At the r2SCAN level, Ba5GaIr2O11 (Pnma) shows a VB1–VB2 splitting in the spin channel of the VBM of 0.00 eV.

At the r2SCAN+U level, LiTi₃O₆ (Cm, #8) shows a VB1–VB2 splitting in the spin channel of the VBM of 2.71 eV.

According to r2SCAN+U, BaCo₃O₆ (C2/m, #12) has a VB1–VB2 splitting in the spin channel of the VBM of 0.05 eV.

At the r2SCAN level, Sr₂BiRuO₆ (C2/m, #12) shows a VB1–VB2 splitting in the spin channel of the VBM of 0.01 eV.

At the r2SCAN+rVV10 level, ReBrCl3 (C2/m) shows a VB1–VB2 splitting in the spin channel of the VBM of 0.00 eV.

At the r2SCAN+U level, RbNb₃VCl₁₁ (Pnma, #62) shows a VB1–VB2 splitting in the spin channel of the VBM of 0.00 eV.

At the r2SCAN level, AgPdP₂O₇ (C2, #5) shows a VB1–VB2 splitting in the spin channel of the VBM of 0.31 eV.

At the r2SCAN+rVV10 level, Sr2Cu2NpSe5 (C2/m) shows a VB1–VB2 splitting in the spin channel of the VBM of 0.01 eV.

At the r2SCAN level, SrOsTeO6 (P312) shows a VB1–VB2 splitting in the spin channel of the VBM of 0.62 eV.

At the r2SCAN level, Na₄CrRh₃S₈ (R3̄m, #166) shows a VB1–VB2 splitting in the spin channel of the VBM of 0.02 eV.

According to r2SCAN+U, AlVSbO₆ (P4₂nm, #102) has a VB1–VB2 splitting in the spin channel of the VBM of 0.23 eV.

At the r2SCAN+rVV10 level, RbMnAuS₂ (Cmme, #67) shows a VB1–VB2 splitting in the spin channel of the VBM of 0.00 eV.

According to r2SCAN+rVV10, Rb₂CePmS₄ (P2/m, #10) has a VB1–VB2 splitting in the spin channel of the VBM of 1.97 eV and an energy separation between the spin-up and spin-down valence-band maxima of 2.00 eV.

At the r2SCAN+rVV10 level, LiAg₂UCl₈ (P2/m, #10) shows a VB1–VB2 splitting in the spin channel of the VBM of 0.00 eV.

At the r2SCAN+U level, Cu3FeO6 (Cmmm) shows a VB1–VB2 splitting in the spin channel of the VBM of 0.16 eV.

At the r2SCAN+U level, MnSnO(PO₄) (P1̄, #2) shows a VB1–VB2 splitting in the spin channel of the VBM of 0.22 eV.